At the r2SCAN+rVV10 level, the reaction PH3(g) → PH2* + H* (dissociative adsorption) at two neighbouring rebonded atoms at a step's foot (bare Si and bare Si) on clean Si(001)-(2×1) surface with rebonded SB step edges (A = 4.73 nm² per surface cell) (remark: not checked against measurements; other bonds change too; the steps were kept buckled, though a level form with spins is lower in some methods) shows an adsorption energy prior to reaction, negative for binding of -1.35 eV.